compound & system & functional & remark & result \\
\hline
substitutional Rh atom in the top layer of Ti(0001) & - & rev-vdW-DF2 & this method missed its lab check on pure metals; magnetic, but relaxed without spin & substitution energy (Rh taken from solid Rh, Ti returned to solid Ti) -1.45 eV; segregation energy (from the like site 4.5 Å deep, negative if this site is favored) -0.36 eV \\
Nb in place of one Ti atom 5.1 Å below the Si/Ti-terminated TiSi(210) surface & axes b < c < a & r2SCAN+rVV10 on rescaled rev-vdW-DF2 geometries & the same calculation in rev-vdW-DF2 missed its lab check on pure metals & substitution energy (Nb taken from solid Nb, Ti returned to solid Ti) 0.21 eV \\
Mo substituting for one Co atom at a depth of 3.8 Å in Co/Si-terminated CoSi$_{2}$(110) & - & RPBE on rescaled rev-vdW-DF2 geometries & the same calculation in rev-vdW-DF2 missed its lab check on pure metals; metastable, as the impurity lies lower away from the site & substitution energy (Mo taken from solid Mo, Co returned to ferromagnetic solid Co) 2.00 eV \\
substitutional Ag at the Ti site 2.8 Å below the Si/Ti-terminated C54-TiSi$_{2}$(131) surface & crystal axes a, b, c in order of increasing length & rev-vdW-DF2 & this method missed its lab check on pure metals & substitution energy (Ag taken from solid Ag, Ti returned to solid Ti) 3.21 eV; segregation energy (from the like site 4.6 Å deep, negative if this site is favored) 0.20 eV \\
substitutional Sc on one Al site 5.3 Å below the Al-terminated Al$_{3}$Ta(110) surface & - & rev-vdW-DF2 & this method missed its lab check on pure metals & substitution energy (Sc taken from solid Sc, Al returned to solid Al) 0.98 eV \\
substitutional Nb atom in the top layer of Cu(100) & - & BEEF-vdW on rescaled rev-vdW-DF2 geometries & the same calculation in rev-vdW-DF2 missed its lab check on pure metals & substitution energy (Nb taken from solid Nb, Cu returned to solid Cu) 1.98 eV; segregation energy (from the like site 5.4 Å deep, negative if this site is favored) 0.83 eV \\
Ge in place of one Ni atom 5.0 Å below the Ni/Si-terminated NiSi(010) surface & axes b < a < c & BEEF-vdW on rescaled rev-vdW-DF2 geometries & the same calculation in rev-vdW-DF2 missed its lab check on pure metals & substitution energy (Ge taken from solid Ge, Ni returned to ferromagnetic solid Ni) 3.10 eV \\
Li on W's site in amorphous W64B20N16 & mean over sites & RPBE on r2SCAN geometries & not checked against measurements; a learned potential made the glass & substitution energy (against bulk Li and bulk W) 0.42 eV \\